Simulation summary

w-aluminium nitride, defect pair of a nitrogen-site vacancy and a carbon substitutional on nitrogen (V_N–C_N), lowest-energy structure taken separately for each charge by r2SCAN (remark: not checked against measurements) => relaxation volume for q = +2, E_F at the VBM 11.8 Å³, relaxation volume in charge state +2 with the Fermi level at the conduction band minimum 25.3 Å³, sensitivity of the defect formation energy to biaxial tensile strain in the (001) plane, charge state +2, electron chemical potential at the VBM -109 meV/%, lowest slope of formation energy vs. tensile strain among defect orientations, uniaxial stress along [100], charge +2, Fermi level at the valence band maximum -43 meV/%, strain coefficient of the formation energy (tension positive) for uniaxial loading along [100] with free lateral relaxation, most positive over orientations, charge +2, Fermi level at E_V -31 meV/%